DFT (r2SCAN) predicts that an O atom (bonded to 2 In and 1 Ga; 2.51 Å from the defect) at interstitial H (charge -1; as H on metal; nearest metals In at 2.0 Å, In at 2.1 Å, In at 2.1 Å, In at 2.4 Å and In at 4.0 Å) in amorphous In-Ga mixed oxide with a molar In-to-Ga ratio of 3:1 (remark: such values missed their lab check; a learned potential made the glass; usually not the lowest form at this charge) has a ¹⁷O quadrupole coupling constant (C_Q) of 5.96 MHz and an electric field gradient asymmetry parameter of 0.55.
r2SCAN on HSE06 geometries predicts that the N-Zr pair (N(i)–Zr(Hf)) in baddeleyite-type hafnium(IV) oxide (charge 0, spin 1/2, about C1 symmetry, nucleus: O with 1 Zr at 2.05 Å and 2 Hf at 2.06 to 2.10 Å, 3.67 Å from the atom with the most spin) (remark: this charge is never the stable one; in a test radical the isotropic part was over 25% off the all-electron value) has a ¹⁷O hyperfine coupling (Axx + Ayy + Azz)/3 of -3.01 MHz and an A_dip(¹⁷O) (A∥ = A_iso + 2A_dip) of -1.78 MHz.
optB88-vdW//rev-vdW-DF2 predicts that the (CH3)3CNH2* → CH3C(CH2)(CH3)NH2* + H* step on an Ru(0001) slab with 3.1 Me-amd per nm² already adsorbed (1.59 nm² cell, Me-amd: N,N'-dimethylacetamidinate) (remark: the same calculation in rev-vdW-DF2 missed its lab check on clean surfaces' barriers) has an activation energy from the adsorbed reactant of 1.27 eV and a transition-state energy relative to the gas-phase reactant of 0.75 eV.
DFT (LDA) predicts that a bilayer of GaSe-type GaInSe2 (Se-In-Ga-Se from the bottom) on GaSe-type GaInSe2 (Se-Ga-In-Se from the bottom) in AbbA CbbC stacking (sites lettered from the bottom, anions in capitals) (remark: not checked against measurements) has a valence band maximum with respect to the top-surface vacuum level of -5.572 eV and a CBM energy referenced to the top-surface vacuum level of -4.511 eV.
RPBE//r2SCAN+rVV10 predicts that the reaction In* + F* + H2O(g) → In(OH)* + HF(g) at a top In atom (originally bonded to 3 O and 3 F) on fluorinated In2O3(111) surface of the bixbyite phase at a F coverage of 3.4 nm⁻² (1.78 nm² cell) (remark: not checked against measurements) has a ΔE of ligand uptake of 0.21 eV.
RPBE//r2SCAN+rVV10 gives the reaction GeH4(g) → GeH3* + H* (dissociative adsorption) at two top atoms that face each other across a trough (bare Si and bare Si) on H-terminated Si(110) except at the reaction site (1.25 nm² cell) (remark: r2SCAN+rVV10 missed its lab check on barriers; a barrierless path may exist; the saddle may be that of another motion) a transition-state energy relative to the adsorbed state of 0.00 eV, an apparent activation energy (TS relative to the separated reactants) of 0.25 eV, a reverse barrier of 2.22 eV and a max(Ej − Ei) over all states i and later states j of the reaction path of 0.25 eV.
DD-RSH-CAM predicts that N replacing O (N(O)) in hafnium(IV) silicate (HfSiO4) (I41/amd, no. 141) (remark: a further charge may be stable; this method missed its lab check) has a minimum stable charge q_min of -1 e.
DFT (r2SCAN) gives one Br atom captured by the Al monovacancy in cobalt monoaluminide (CoAl) (Pm-3m, no. 221) (remark: not checked against measurements; run without spin, though r2SCAN would give the crystal moments; the small cell strains the interstitial, raising its energy) a log₁₀ cv for 50% Br trapping at 100 °C (cv in vacancies per host atom) of -103.1, a log₁₀ cv for 50% Br trapping at 400 °C (cv in vacancies per host atom) of -57.4 and a log₁₀ cv for 50% Br trapping at 800 °C (cv in vacancies per host atom) of -36.3.